First-principles data

At the r2SCAN+rVV10 level, Bi4In4Sr3 [Immm] shows an imaginary part of the interband dielectric function at 0.5 eV of 34, an imaginary part of the interband dielectric function at 0.75 eV of 34, an imaginary part of the interband dielectric function at 1 eV of 27, an imaginary part of the interband dielectric function at 1.25 eV of 29, an imaginary part of the interband dielectric function at 1.5 eV of 23 and an imaginary part of the interband dielectric function at 2 eV of 21.
According to r2SCAN meta-GGA, Ba2PdZn4Si3 [P-4m2] has an imaginary part of the interband dielectric function at 0.5 eV of 32, an imaginary part of the interband dielectric function at 0.75 eV of 20, an imaginary part of the interband dielectric function at 1 eV of 17, an imaginary part of the interband dielectric function at 1.25 eV of 20, an imaginary part of the interband dielectric function at 1.5 eV of 16 and an imaginary part of the interband dielectric function at 2 eV of 21.
According to r2SCAN meta-GGA, La2MgPd3P4 [P-4m2] has an imaginary part of the interband dielectric function at 3 eV of 13 and an imaginary part of the interband dielectric function at 5 eV of 8.2.
According to r2SCAN meta-GGA, Sn6SrBa [R-3m] has an imaginary part of the interband dielectric function at 3 eV of 11 and an imaginary part of the interband dielectric function at 5 eV of 5.3.
At the r2SCAN meta-GGA level, Zn4AuCa2Ge3 [P-4m2] shows an imaginary part of the interband dielectric function at 0.5 eV of 27, an imaginary part of the interband dielectric function at 0.75 eV of 17, an imaginary part of the interband dielectric function at 1 eV of 22, an imaginary part of the interband dielectric function at 1.25 eV of 14, an imaginary part of the interband dielectric function at 1.5 eV of 17 and an imaginary part of the interband dielectric function at 2 eV of 16.
According to r2SCAN meta-GGA, AlGaIrRh [P4mm] has an imaginary part of the interband dielectric function at 3 eV of 13 and an imaginary part of the interband dielectric function at 5 eV of 6.1.
According to r2SCAN meta-GGA, SnIn3La4 [I4/mmm] has an imaginary part of the interband dielectric function at 3 eV of 9.8 and an imaginary part of the interband dielectric function at 5 eV of 5.8.
At the r2SCAN meta-GGA level, Zn3AgY4 [P4/mmm] shows an imaginary part of the interband dielectric function at 0.5 eV of 39, an imaginary part of the interband dielectric function at 0.75 eV of 32, an imaginary part of the interband dielectric function at 1 eV of 23, an imaginary part of the interband dielectric function at 1.25 eV of 17, an imaginary part of the interband dielectric function at 1.5 eV of 19 and an imaginary part of the interband dielectric function at 2 eV of 15.
At the r2SCAN meta-GGA level, CaPtAl3 [Pnma] shows an imaginary part of the interband dielectric function at 3 eV of 14 and an imaginary part of the interband dielectric function at 5 eV of 6.7.
According to r2SCAN meta-GGA, Zn12CuHf3 [P4/mmm] has an imaginary part of the interband dielectric function at 3 eV of 12 and an imaginary part of the interband dielectric function at 5 eV of 11.
According to r2SCAN meta-GGA, YMgPtAu [F-43m] has an imaginary part of the interband dielectric function at 0.5 eV of 72, an imaginary part of the interband dielectric function at 0.75 eV of 39, an imaginary part of the interband dielectric function at 1 eV of 13, an imaginary part of the interband dielectric function at 1.25 eV of 7.1, an imaginary part of the interband dielectric function at 1.5 eV of 5.2 and an imaginary part of the interband dielectric function at 2 eV of 4.5.
At the r2SCAN meta-GGA level, BiPd9Ca2 [P4/mmm] shows an imaginary part of the interband dielectric function at 3 eV of 11 and an imaginary part of the interband dielectric function at 5 eV of 6.5.
At the r2SCAN meta-GGA level, Co4TiZr [F-43m] shows an imaginary part of the interband dielectric function at 0.5 eV of 81, an imaginary part of the interband dielectric function at 0.75 eV of 65, an imaginary part of the interband dielectric function at 1 eV of 63, an imaginary part of the interband dielectric function at 1.25 eV of 48, an imaginary part of the interband dielectric function at 1.5 eV of 33 and an imaginary part of the interband dielectric function at 2 eV of 25.
According to r2SCAN meta-GGA, Pd4Nb5As4 [I4/m] has an imaginary part of the interband dielectric function at 3 eV of 15 and an imaginary part of the interband dielectric function at 5 eV of 9.8.
At the r2SCAN meta-GGA level, Sr3Zn2Al3 [Cmcm] shows an imaginary part of the interband dielectric function at 0.5 eV of 42, an imaginary part of the interband dielectric function at 0.75 eV of 36, an imaginary part of the interband dielectric function at 1 eV of 26, an imaginary part of the interband dielectric function at 1.25 eV of 23, an imaginary part of the interband dielectric function at 1.5 eV of 20 and an imaginary part of the interband dielectric function at 2 eV of 17.
According to r2SCAN meta-GGA, Ga2Pd2YLa [P-3m1] has an imaginary part of the interband dielectric function at 0.5 eV of 70, an imaginary part of the interband dielectric function at 0.75 eV of 42, an imaginary part of the interband dielectric function at 1 eV of 34, an imaginary part of the interband dielectric function at 1.25 eV of 25, an imaginary part of the interband dielectric function at 1.5 eV of 15 and an imaginary part of the interband dielectric function at 2 eV of 9.2.
At the r2SCAN meta-GGA level, Cu2TmSi2 [I4/mmm] shows an imaginary part of the interband dielectric function at 3 eV of 16 and an imaginary part of the interband dielectric function at 5 eV of 9.9.
At the r2SCAN meta-GGA level, SnNb6Ta [Pm-3] shows an imaginary part of the interband dielectric function at 0.5 eV of 131, an imaginary part of the interband dielectric function at 0.75 eV of 92, an imaginary part of the interband dielectric function at 1 eV of 66, an imaginary part of the interband dielectric function at 1.25 eV of 56, an imaginary part of the interband dielectric function at 1.5 eV of 41 and an imaginary part of the interband dielectric function at 2 eV of 26.
According to r2SCAN meta-GGA, Al11RhY [C2/m] has an imaginary part of the interband dielectric function at 3 eV of 17 and an imaginary part of the interband dielectric function at 5 eV of 5.7.
At the r2SCAN meta-GGA level, PtPd6Ba2Si [C2/m] shows an imaginary part of the interband dielectric function at 0.5 eV of 36, an imaginary part of the interband dielectric function at 0.75 eV of 30, an imaginary part of the interband dielectric function at 1 eV of 22, an imaginary part of the interband dielectric function at 1.25 eV of 21, an imaginary part of the interband dielectric function at 1.5 eV of 23 and an imaginary part of the interband dielectric function at 2 eV of 21.
At the r2SCAN meta-GGA level, W2Y2C3 [C2/m] shows an imaginary part of the interband dielectric function at 0.5 eV of 32, an imaginary part of the interband dielectric function at 0.75 eV of 29, an imaginary part of the interband dielectric function at 1 eV of 24, an imaginary part of the interband dielectric function at 1.25 eV of 22, an imaginary part of the interband dielectric function at 1.5 eV of 18 and an imaginary part of the interband dielectric function at 2 eV of 15.
At the r2SCAN meta-GGA level, SnRh4FeMg2 [P4/mmm] shows an imaginary part of the interband dielectric function at 0.5 eV of 27, an imaginary part of the interband dielectric function at 0.75 eV of 27, an imaginary part of the interband dielectric function at 1 eV of 30, an imaginary part of the interband dielectric function at 1.25 eV of 27, an imaginary part of the interband dielectric function at 1.5 eV of 23 and an imaginary part of the interband dielectric function at 2 eV of 23.
According to r2SCAN meta-GGA, Cu2YF8 [I422] has an imaginary part of the interband dielectric function at 3 eV of 0.46 and an imaginary part of the interband dielectric function at 5 eV of 1.8.
According to r2SCAN meta-GGA, Zn6Ni6La [Immm] has an imaginary part of the interband dielectric function at 3 eV of 12 and an imaginary part of the interband dielectric function at 5 eV of 6.5.
At the r2SCAN meta-GGA level, Sc4O5 [I4/m] shows an imaginary part of the interband dielectric function at 0.5 eV of 6.3, an imaginary part of the interband dielectric function at 0.75 eV of 1.6, an imaginary part of the interband dielectric function at 1 eV of 8.2, an imaginary part of the interband dielectric function at 1.25 eV of 9.7, an imaginary part of the interband dielectric function at 1.5 eV of 4.1 and an imaginary part of the interband dielectric function at 2 eV of 1.7.
According to r2SCAN meta-GGA, Nd2AuP2O [C2/m] has an imaginary part of the interband dielectric function at 0.5 eV of 3.1, an imaginary part of the interband dielectric function at 0.75 eV of 8.5, an imaginary part of the interband dielectric function at 1 eV of 5.0, an imaginary part of the interband dielectric function at 1.25 eV of 3.9, an imaginary part of the interband dielectric function at 1.5 eV of 6.6 and an imaginary part of the interband dielectric function at 2 eV of 7.3.
At the r2SCAN meta-GGA level, IrRhCoTi [Pmmm] shows an imaginary part of the interband dielectric function at 0.5 eV of 57, an imaginary part of the interband dielectric function at 0.75 eV of 47, an imaginary part of the interband dielectric function at 1 eV of 48, an imaginary part of the interband dielectric function at 1.25 eV of 38, an imaginary part of the interband dielectric function at 1.5 eV of 35 and an imaginary part of the interband dielectric function at 2 eV of 37.
According to r2SCAN meta-GGA, MnTi4 [I4/m] has an imaginary part of the interband dielectric function at 3 eV of 22 and an imaginary part of the interband dielectric function at 5 eV of 8.1.
At the r2SCAN meta-GGA level, Ni6BaB4 [P-3m1] shows an imaginary part of the interband dielectric function at 0.5 eV of 28, an imaginary part of the interband dielectric function at 0.75 eV of 31, an imaginary part of the interband dielectric function at 1 eV of 29, an imaginary part of the interband dielectric function at 1.25 eV of 27, an imaginary part of the interband dielectric function at 1.5 eV of 19 and an imaginary part of the interband dielectric function at 2 eV of 13.
At the r2SCAN+rVV10 level, FeLa [R-3m] shows an imaginary part of the interband dielectric function at 3 eV of 13 and an imaginary part of the interband dielectric function at 5 eV of 6.0.
According to r2SCAN meta-GGA, RuMgSb [Pnma] has an imaginary part of the interband dielectric function at 3 eV of 13 and an imaginary part of the interband dielectric function at 5 eV of 8.1.
According to r2SCAN meta-GGA, PtNiSr2 [Amm2] has an imaginary part of the interband dielectric function at 0.5 eV of 34, an imaginary part of the interband dielectric function at 0.75 eV of 22, an imaginary part of the interband dielectric function at 1 eV of 18, an imaginary part of the interband dielectric function at 1.25 eV of 17, an imaginary part of the interband dielectric function at 1.5 eV of 14 and an imaginary part of the interband dielectric function at 2 eV of 12.